Computed values

crystal & symmetry & case & functional & remark & result & measured \\
\hline
Mg3Hf2TiIr3Ga3 & Imm2 & +1.2% biaxial strain in the (001) plane & PBEsol & doubtful & average electronic part of the relative permittivity 20.13; polarization-averaged long-wavelength refractive index 4.487 & - \\
CsRbAuBi & Ama2 & - & GAM & doubtful & average electronic part of the relative permittivity 8.543; polarization-averaged long-wavelength refractive index 2.923 & - \\
Ag2B2STe2Se & C2 & - & PBEsol & doubtful & average electronic part of the relative permittivity 10.90; polarization-averaged long-wavelength refractive index 3.302 & - \\
YAlPAs & P3m1 & - & r²SCAN & - & average electronic part of the relative permittivity 8.030; polarization-averaged long-wavelength refractive index 2.834 & - \\
MgCd2HgTe4 & I-42m & - & PBEsol & doubtful & average electronic part of the relative permittivity 8.991; lattice thermal conductivity (κxx + κyy + κzz)/3 at 300 K 1.902 W m⁻¹ K⁻¹; in-plane (⊥ c) lattice thermal conductivity at 300 K 1.962 W m⁻¹ K⁻¹; κph ∥ c at 300 K 1.782 W m⁻¹ K⁻¹; Tr(κL)/3 at 300 K with zero isotopic mass variance 1.912 W m⁻¹ K⁻¹; polarization-averaged long-wavelength refractive index 2.998 & - \\
SnHfSiGeO7 & P1 & - & r2SCAN+D3(BJ)-ATM & - & average electronic part of the relative permittivity 3.971; polarization-averaged long-wavelength refractive index 1.993 & - \\
SrCa3N2F2 & R-3m & - & r2SCAN+D3(BJ)-ATM & - & average electronic part of the relative permittivity 4.083; polarization-averaged long-wavelength refractive index 2.021; Δn (ne − no) 0.001 & - \\
SrAlInSnO6 & R3 & - & PBEsol & - & average electronic part of the relative permittivity 3.492; polarization-averaged long-wavelength refractive index 1.869; Δn (ne − no) -0.191 & - \\
CdBeZn2S4 & P3m1 & +2.25% shear strain between [1-100] and [0001] & r2SCAN+D3(BJ) & - & average electronic part of the relative permittivity 5.328; polarization-averaged long-wavelength refractive index 2.308 & - \\
Rb3K3Hg3Te2Se & Imm2 & - & PBEsol & - & average electronic part of the relative permittivity 6.702; polarization-averaged long-wavelength refractive index 2.589 & - \\
strontium monoaluminate (SrAl2O4) & C2 & - & r2SCAN+D3(BJ) & - & average electronic part of the relative permittivity 2.752; polarization-averaged long-wavelength refractive index 1.659 & SrAl2O4 (P21): refractive index = 1.649 (at 589 nm, least principal value) \\
YLuF2Cl4 & C2 & - & PBEsol & - & average electronic part of the relative permittivity 3.609; polarization-averaged long-wavelength refractive index 1.900 & - \\
CaPbSe2 & P4/mmm & on the lattice of SrPbSe2 & PBEsol & doubtful & average electronic part of the relative permittivity 12.38; polarization-averaged long-wavelength refractive index 3.518 & - \\
rock-salt aluminium nitride & - & - & r2SCAN+D3(BJ)-ATM & - & average electronic part of the relative permittivity 4.730; polarization-averaged long-wavelength refractive index 2.175; Δn (ne − no) 0.000 & AlN (P63mc): electronic permittivity = 4.6, refractive index = 2.1 (infrared) \\
TaPtGa & F-43m & - & PBEsol & doubtful & average electronic part of the relative permittivity 20.65; polarization-averaged long-wavelength refractive index 4.545 & - \\
BeMg3SeTe2S & Cm & - & LDA & - & average electronic part of the relative permittivity 5.690; polarization-averaged long-wavelength refractive index 2.385 & - \\
Ag3NbS2Se2 & Cmm2 & - & PBEsol & - & average electronic part of the relative permittivity 5.760; polarization-averaged long-wavelength refractive index 2.400 & - \\
Na2TeO4 & I-42m & - & AM05 & - & average electronic part of the relative permittivity 2.309; polarization-averaged long-wavelength refractive index 1.520; Δn (ne − no) 0.014 & - \\
Cs2Sn2Cl5I & Amm2 & - & PBEsol & doubtful & average electronic part of the relative permittivity 5.529; polarization-averaged long-wavelength refractive index 2.351 & - \\
ZnCd5Te6 & R3 & - & PBEsol & doubtful & average electronic part of the relative permittivity 8.723; polarization-averaged long-wavelength refractive index 2.954 & - \\
MgZn5O6 & P-3m1 & -0.5% uniaxial strain along [0001] & PBEsol & doubtful & average electronic part of the relative permittivity 4.972; polarization-averaged long-wavelength refractive index 2.230 & - \\
Zn2Si2P3As & C2 & - & PBEsol & doubtful & average electronic part of the relative permittivity 11.32; polarization-averaged long-wavelength refractive index 3.364 & - \\
Ca2Ta2O7 & Cmcm & at 20 GPa & EV93 & - & average electronic part of the relative permittivity 4.415; polarization-averaged long-wavelength refractive index 2.101 & - \\
2H-carborundum & - & - & PBEsol+D3(BJ) & - & average electronic part of the relative permittivity 7.128; polarization-averaged long-wavelength refractive index 2.670; Δn (ne − no) 0.070 & electronic permittivity = 6.51 (2H, in the basal plane), refractive index = 2.6686 (2H, at 500 nm); SiC (α (4H or 6H)): size of the birefringence = 0.043 (single crystal, at 589 nm) \\